{"formula": "AlCuTe₄Zn₂", "sg": "I4̄2m, no. 121", "xc": "PBEsol", "volume per atom [A^3/atom]": 27.4}
{"formula": "SrPbBr4", "sg": "C2/m", "xc": "vdW-DF2", "volume per atom [A^3/atom]": 39.0}
{"formula": "HfMgZn₂", "sg": "Fm3̄m, no. 225", "xc": "HSE06", "volume per atom [A^3/atom]": 17.5}
{"formula": "Heusler AlCo₂Ti", "sg": "Fm3̄m, no. 225", "case": "+1.2% biaxial strain in the (001) plane", "xc": "SevenNet-0 (machine-learned potential)", "volume per atom [A^3/atom]": 12.5}